RbNpVBr6 (space group P-31c) / r²SCAN+U+rVV10 / net moment 0.00 μB/atom
BaCuPaS4 (space group P21/m) / r²SCAN / energy above hull 0.0 meV/atom / cohesive energy 5.16 eV/atom / density 5.72 g/cm³ / formation energy with spin-orbit coupling -1.719 eV/atom
Sc2VNi9 (space group P4/mmm) / r²SCAN / reflectance (450 nm) 63 % / reflectance (550 nm) 67 % / reflectance (633 nm) 61 % / reflectance (650 nm) 60 %
Ba2CoAuN (space group P4/mmm) / r²SCAN / net moment 0.00 μB/atom
HgSbAs (space group R3m, rhombohedral) / r²SCAN+rVV10 / absorption of a small sphere in water (400 to 700 nm) 7.3 μm²/μm³ / absorption of a small sphere in water (700 to 1350 nm) 1.9 μm²/μm³
Fr2SiSb2 (space group Ibam, orthorhombic) / r²SCAN+rVV10 / energy of formation -0.41 eV/atom
BaYCuCoO5 (space group P4mm, tetragonal) / r²SCAN+U / energy of formation -2.32 eV/atom
Sr2CoInO5 (space group Cmc21, orthorhombic) / r²SCAN+U / electrons per atom (filled shells, Co 3d) 6.9 / band centre from the valence band top (filled shells, Co 3d) -4.25 eV / electrons per atom (filled shells, In 5s) 0.6 / band centre from the valence band top (filled shells, In 5s) -4.47 eV / electrons per atom (filled shells, In 5p) 0.7 / band centre from the valence band top (filled shells, In 5p) -2.61 eV